Y2Ag2Mg3 (C2/m)
functional: r²SCAN
K_0: 57 GPa